Simulation summary

Compound & Symmetry & Case & Theory & Remark & Result \\
\hline
alpha-quartz SiO2 & P3221 & Ge on Si's site next to N on O's site, charge +1, spin 1, about C1 symmetry, nucleus: O with 1 Si at 1.63 Å and 1 Ge at 1.70 Å, 2.89 Å from the atom with the most spin & DD-PBE0 on HSE06 geometries & - & ¹⁷O isotropic hyperfine coupling constant -0.06 MHz; electron–nuclear dipolar coupling constant T for ¹⁷O (A∥ = A$_{iso}$ + 2T) -1.61 MHz; nuclear quadrupole coupling constant of ¹⁷O -7.27 MHz; atomic spin population (Voronoi partitioning) 0.015 electrons \\
monoclinic HfO$_2$ & - & Mn-on-Hf substitution (Mn$_{\mathrm{Hf}}$), charge -2, spin 5/2, about C1 symmetry, nucleus: O with 3 Hf at 2.10 to 2.19 Å and 1 Mn at 2.22 Å, 2.22 Å from the atom with the most spin, mean of 2 alike & r²SCAN on HSE06 geometries & in a test radical the isotropic part was over 25% off the all-electron value & ¹⁷O isotropic hyperfine coupling constant -7.18 MHz; electron–nuclear dipolar coupling constant T for ¹⁷O (A∥ = A$_{iso}$ + 2T) -0.99 MHz \\